Calculated properties

According to LDA, triclinic TaNbW2Si8 (P-1) has an E_f of -0.5 eV atom⁻¹.

According to optB88-vdW, a neutral Se vacancy in TaNbS3Se (P3m1) (24-atom cell, from the pure elements) (remark: doubtful: it includes the strain energy of another functional's geometry) has a formation enthalpy of 2.0 eV.

At the HSE06@PBE level, wurtzite SiGe (11-20) (P6_3mc) (hydrogen-terminated film, 11.9 Å thick) shows a VBM depth below vacuum of 4.8 eV.

At the r²SCAN level, a neutral missing Sr atom (v(Sr)) (9-fold site) in orthorhombic SrSi2 (Pnma) (24-atom supercell) (remark: doubtful: the moment doesn't fit the electron count, so bands are partly filled on this k-mesh) shows a total spin moment ms of the cell of 1.104 Bohr magnetons and a largest single-site spin moment (m_max) of 0.070 Bohr magnetons.

At the rev-vdW-DF2 level, monoclinic MnPS3 (C2/m) (remark: not the ground state) shows a mean atomic volume of 20 Å3/atom.

At the r²SCAN level, orthorhombic TiNiGe2 (100) (Pmn2_1) (9.8-Å-thick slab) shows a surface formation energy of 1.2 J/m².

According to GGA-PBEsol, hR3-CaSi2 (11-20) (5.7-Å-thick slab) has a surface formation energy of 1.1 J/m².

At the GGA-PBEsol level, monoclinic Ge2Sn4S3Se3 (P2/m) shows an average distance between Ge and its 6 nearest neighbours of 2.768 angstrom.

At the PW91 level, chalcopyrite AgAlS2 (110) (I-42d) (8.0-Å-thick slab) shows a VBM depth below vacuum of 6.1 eV.

According to GGA-PBEsol, a neutral missing S atom (v(S)) (site 2 of 3) in trigonal Mo2S3Te (P3m1) (24-atom cell, μi = μi(pure element)) (remark: doubtful: it includes the strain energy of another functional's geometry) has a formation enthalpy of 3.4 eV.

At the GGA-PBEsol level, a (10-10) film of ZrN (about 8 Å thick) shows a work function φ of 4.0 eV.

At the GGA-PBEsol level, Pd (111) (11.2-Å-thick slab) shows an electronic DOS in a window of about ±0.2 eV centered on the Fermi energy of 2.221 states/eV per atom.

According to r²SCAN, a (10-11) surface slab of Te (thickness ≈ 10 Å) has a calculated band-gap energy of 0.0 eV.

According to GGA-PBE, monoclinic Cd3STe2 (Cm) has a mean atomic volume of 33 Å3/atom.

According to GGA-PBEsol, tetragonal ThOs2Si2 (I4/mmm) has an electronic DOS in a window of about ±0.4 eV centered on the Fermi energy of 0.493 states/eV per atom.

According to LDA, Ta substituting for Sn in SnSSe (P-3m1) (12.5% Ta) (remark: doubtful) has a total spin moment ms of the cell of 0.001 Bohr magnetons and a largest single-site spin moment (m_max) of 0.000 Bohr magnetons.